a single Ta adatom on bare InP(110); r2SCAN+rVV10 (remark: a lower site may have been missed; the adatom is metastable, as it's lower once it enters or rearranges the surface; it lies within the top layers, so is no ordinary adatom); shortest adatom–P bond length at the global-minimum site 2.33 Å; Δz from the clean surface's topmost atom, at the most stable binding site -0.47 Å; Bader charge at the lowest-energy site 1.32 e; size of the adatom's Hirshfeld spin moment at its lowest-energy binding site 0.11 μB